First-principles data

Formula	Symmetry	Method	Result
InPdPu	P6_3/mmc	DFT-r2SCAN	formation energy -0.65 eV per atom
ZrCu3NaTe4	P-43m	r²SCAN+rVV10	energy above hull 125 meV/atom; cohesive energy 3.76 eV/atom; density 5.36 g/cm³; formation energy with spin-orbit coupling -0.469 eV/atom
Al13Mn2	P-1	DFT-r2SCAN	shear modulus 43.6 GPa; Young's modulus 112 GPa; Poisson ratio 0.28; density 3.27 g/cm³; hydrostatic bulk modulus 85.5 GPa; universal anisotropy index 1.3
Ti10CSb6	P-31m	DFT-r2SCAN	absorption of a small sphere in water (400 to 700 nm) 15 μm²/μm³; absorption of a small sphere in water (700 to 1350 nm) 5.5 μm²/μm³
FeMo2	I4/mcm	DFT-r2SCAN	mean Bader basin volume (Mo) 15.2 Å³; mean Bader basin volume (Fe) 11.8 Å³
wurtzite-stannite CdCu2SiS4	-	DFT-r2SCAN	elastic constant (C44) 26.0 GPa; elastic constant (C55) 27.3 GPa; elastic constant (C66) 28.5 GPa
ScFeGa	Amm2	DFT-r2SCAN	net magnetic moment 0.57 μB per atom
C6H12O6	P-1	DFT-HSE06	calculated least direct gap 7.16 eV; calculated band gap with spin-orbit coupling 7.06 eV
Mg2Ag3Ga	Cmmm	DFT-r2SCAN	permittivity at 633 nm (ε1) -16; permittivity at 633 nm (ε2) 15
BiCaO3	C2/m	DFT-r2SCAN	electrons per atom (filled shells, Bi 6s) 1.4; band centre from the valence band top (filled shells, Bi 6s) -8.89 eV; electrons per atom (filled shells, Bi 6p) 1.2; band centre from the valence band top (filled shells, Bi 6p) -4.59 eV; electrons per atom (filled shells, O 2p) 5.1; band centre from the valence band top (filled shells, O 2p) -2.86 eV
MnCo2NiN	P4/mmm	DFT-r2SCAN	unscreened plasma energy of free electrons 3.44 eV; least unscreened plasma energy over polarisations 3.11 eV; lowest plasmon 13.04 eV; sunlight absorbed by an opaque piece 45 %; daylight through a 10 nm film 21 %; width of hyperbolic range 0.00 eV
In2EuSe2S2	Cccm	r²SCAN+rVV10	electron density of states mass 0.56 m_e; effective density of conduction states at 300 K 1e+19 per cm³; distance to the next conduction band of its spin 0.00 eV; hole density of states mass 33 m_e; effective density of valence states at 300 K 4.7e+21 per cm³; distance to the next valence band of its spin 0.00 eV